Simulation summary

monoclinic HfO2 in P21/c, Ba on Hf's site next to Zr on Hf's site, charge -1, spin 1/2, about C1 symmetry, nucleus: O with 3 Hf at 2.05 to 2.12 Å, 2.66 Å from the atom with the most spin
functional: PBEsol on HSE06 geometries
remark: this charge is never the stable one
¹⁷O hyperfine coupling (A_xx + A_yy + A_zz)/3: -4.75 MHz
anisotropic part b of the ¹⁷O hyperfine interaction (A∥ = a_iso + 2b): -5.52 MHz
quadrupolar coupling constant χ of oxygen-17: -0.46 MHz
site spin magnetisation (Voronoi-cell integration): 0.034 electrons

InGaZnO4 in P2/m, Mg on Zn's site next to N on O's site, with its cations ordered, on the O site with 2 Ga + 2 Zn neighbours at a mean 1.99 Å, net spin 2 μB at charge +3 and 1 μB at charge +2, in a metastable form at charge +3
functional: DD-r2SCAN
remark: one charge is never the lowest (negative U); the pair isn't bound at some charges; such values missed their lab check
E_em for electron capture at q = +3 (vertical, if radiative): 1.04 eV
vertical optical ionization energy, hole to the valence band, initial charge state +3: 3.04 eV

H-covered Si(111) with one adatom bound to each topmost Si, etch step (*Si)3Si(CH3) + HCl(g) → (*Si)2SiCl(CH3) + *SiH (HCl breaking the Si-Si back bond), 1.15 nm² cell
functional: r2SCAN+rVV10
outward dipole moment of the cell at the TS relative to the unreacted surface: -0.42 e Å
TS Hirshfeld charge (reacting Cl atom): -0.22 e
TS Hirshfeld charge (reacting H atom): -0.03 e
change in outward dipole moment per cell from the initial surface to the adsorbed products: -0.10 e Å

a-In–Ga–Zn–O with cation ratio In:Ga:Zn = 4:1:1, Zn atom (bonded to 4 O; 2.43 Å from the defect) at interstitial H (charge +1; as a hydroxyl; nearest metals Zn at 2.4 Å, Ga at 2.5 Å, In at 2.6 Å, In at 2.8 Å and In at 2.9 Å)
functional: HSE06 on r2SCAN geometries
remark: such values missed their lab check; a learned potential made the glass; the sign means little, as η is near 1
QCC C_Q for Zn-67: -21.5 MHz

a regular Si-Si bond with added 2 Cl near the interface of nitrided SiO2 on Si(001), 1.2 Å into the Si from interface 1
functional: HSE06
remark: one site in one model; the defect moves or rebonds away from this site; not checked against measurements
binding energy of 2 Cl relative to free atoms (positive = bound), in charge state 0 before and after: 3.26 eV
dissociation energy into 2 free Cl atoms, Fermi level at the VBM of Si: 3.26 eV
dissociation energy into 2 free Cl atoms, Fermi level at midgap of Si: 3.26 eV

non-crystalline Ga-Zn oxide of metal composition Ga:Zn = 2:1, O atom (bonded to 2 Ga and 1 Zn; 3.44 Å from the defect) at interstitial H (charge -1; as H on metal; nearest metals Zn at 1.6 Å, Ga at 1.8 Å, Ga at 2.9 Å, Zn at 3.1 Å and Zn at 3.2 Å)
functional: HSE06 on r2SCAN geometries
remark: such values missed their lab check; a learned potential made the glass; usually not the lowest form at this charge
C_Q(¹⁷O): 6.24 MHz

O interstitial near the amorphous ZrO2/amorphous Al2O3 interface, 4.9 Å into the amorphous Al2O3 from interface 1, bonded to 2 Al + 1 O at charge +2, bonded to 4 Al at charge -2
functional: TASK
remark: one site in one model; one charge is only metastable; the glass itself may hold the carrier; not converged with the cell's size; the same calculation in HSE06 missed its lab check
(+2/+1) charge transition level above the a-ZrO2 VBM: -0.90 eV

AlN, Hf-for-Al substitution complexed with a Hf-for-Al substitution (HfAl–HfAl), charge 0, spin 1, about Cs symmetry, nucleus: Al with 4 N at 1.88 to 1.89 Å, 3.27 Å from the atom with the most spin, mean of 2 alike
functional: PBEsol on HSE06 geometries
remark: the ground state is unsure
²⁷Al nuclear quadrupole coupling constant (NQCC): 1.62 MHz
site spin magnetisation (Voronoi-cell integration): 0.009 electrons

vtms adsorbed on Al/Cu-terminated θ-CuAl2(101), vtms: vinyltrimethylsilane, SiC5H12
functional: r2SCAN+rVV10//rev-vdW-DF2
remark: the same calculation in rev-vdW-DF2 missed its lab check
E_ads (negative if bound): -1.03 eV
reaction energy to form it from the gases CH4, SiH4 and H2: 2.44 eV

elementary step CH3C(CH)O* → CH3CCH* + O* at the Co/Si-terminated (110) surface of CoSi2
functional: harmonic transition-state theory on optB88-vdW//rev-vdW-DF2
remark: the same calculation in rev-vdW-DF2 missed its lab check on barriers
log10 of the rate constant of the forward reaction in s⁻¹ at 200 °C: 7.7
log10 of the rate constant of the forward reaction in s⁻¹ at 300 °C: 8.6
log10 of the rate constant of the forward reaction in s⁻¹ at 400 °C: 9.2
log₁₀(k_−1/s⁻¹), reverse step, per site with θ = 1 for each reacting adsorbate, T = 300 °C: -1.2

Hf0.5Zr0.5O2 in the polar orthorhombic Pca2_1 phase, (101) film at +3% biaxial strain, one quasi-random Hf16Zr16O64 cell, uniform polarization reversal with the polar and spacer layers swapping roles
functional: r2SCAN+rVV10
mean anion displacement relative to the cations: 0.489 Å
anion effective charge Z_eff averaged over its displacement: -1.91 e

SiO2(101) (α-cristobalite, 4.9 single silanols/nm²), reaction O-Ge(OEt)3* + NH3 → O-Ge(NH2)(OEt)2* + EtOH (co-reactant's ligand exchange; following O-H* + Ge(OEt)4 → O-Ge(OEt)3* + EtOH; the grafted Ge is bonded to one O of the surface), 1.63 nm² cell
functional: HSE06-D3(BJ)//r2SCAN+rVV10 with a ωB97M-V cluster correction
remark: not checked against measurements
energy of adsorption of the unreacted species (exothermic taken as negative): -0.73 eV
ΔE from infinitely separated reactants to infinitely separated products: 0.51 eV
pre-desorption reaction energy E_rxn (vs. separated reactants): -0.33 eV
desorption energy E_des of the gaseous product: 0.84 eV

zinc-blende-type AlN alloyed with Sr and Zr at cation fractions of 4.17% and 4.17%, respectively, stress-free, one quasi-random Al44Sr2Zr2N48 cell
functional: r2SCAN+rVV10
mean Bader net atomic charge on aluminum: 2.49 e
mean Bader net atomic charge on zirconium: 2.27 e
mean Bader net atomic charge on strontium: 1.38 e
mean Bader net atomic charge on nitrogen: -2.43 e

HBr on the clean SrO-terminated tetragonal SrTiO3(001) surface, coverage 0.83 per nm², intact
functional: r2SCAN+rVV10
remark: the real surface's reconstruction is left out; at best metastable, as a reacted form is lower in r2SCAN+rVV10
surface deformation energy: 0.01 eV
E(adsorbate in adsorbed geometry) − E(relaxed free adsorbate): 0.01 eV
interaction energy of the deformed adsorbate and surface: -0.45 eV
nonlocal dispersion contribution to the adsorption energy: -0.13 eV
adsorption ΔZPE: 0.05 eV
maximum harmonic frequency of the adsorbate: 2407 1/cm

HfZrO4 in Pc, Mg on Hf's site next to a vacancy of O, polar orthorhombic phase, Hf and Zr in alternate (001) planes, charge +1, spin 1/2, on the O site with 2 Hf and 1 Zr at a mean 2.11 Å, about C1 symmetry, nucleus: Mg with 6 O at 2.06 to 2.31 Å, part of the defect, 2.21 Å from the atom with the most spin
functional: HSE06
remark: this charge is never the stable one; the isotropic part lacks core polarization
isotropic hyperfine constant a(²⁵Mg): 1.71 MHz
axial component b of the ²⁵Mg hyperfine tensor (A_∥ = A_iso + 2b): -0.28 MHz

non-crystalline In-Ga oxide of metal composition In:Ga = 1:2, O atom (bonded to 1 In and 2 Ga; 3.21 Å from the defect) at an O vacancy holding one H (charge -1; as H on metal; the missing O was bonded to 1 In and 2 Ga; nearest metals Ga at 1.6 Å, In at 1.7 Å, Ga at 2.1 Å, Ga at 3.2 Å and Ga at 3.8 Å)
functional: LAK on r2SCAN geometries
remark: such values missed their lab check; a learned potential made the glass; metals trap two of the electrons, and in HSE06 such forms are almost never as stable as charge +1
C_Q(¹⁷O): 4.25 MHz